Crystal; Symmetry; Case; Functional; Remark; Electron band mass [m_e]
ZrSe2S; P21/m; carriers: both; HSE06 with spin-orbit coupling where it matters, over all directions; -; 0.24
Ti3GeO8; P-4m2; -; r2SCAN; -; 0.80
Li2GaGeO3N; Ama2; -; r2SCAN; -; 0.38
thortveitite-type Mg2As2O7; C2/m; -; r2SCAN, without spin-orbit coupling, over all directions; -; 0.43
Na4PoO5; P-1; -; r2SCAN, without spin-orbit coupling, over all directions; -; 0.54
Be3SiAs2Se2; P-4m2; -; HSE06 with spin-orbit coupling where it matters, over all directions; -; 0.34
Cu2Ga2SeS3; C2; -; HSE06 with spin-orbit coupling where it matters, over all directions; -; 0.19
Tl2NiMnO6; P21/c; carriers: electrons; HSE06 with spin-orbit coupling where it matters; without spin-orbit coupling; 0.30
CaSn(OH)2S2; P-3m1; -; HSE06 with spin-orbit coupling where it matters, over all directions; -; 0.55
Si8BC8P; P3m1; -; r2SCAN+rVV10, without spin-orbit coupling, over all directions; -; 0.36
CsAgTe; C2/m; carriers: both; HSE06 with spin-orbit coupling where it matters, over all directions; -; 0.24
Cs2Cd3Te4; Ibam; carriers: both; HSE06 with spin-orbit coupling where it matters; -; 0.20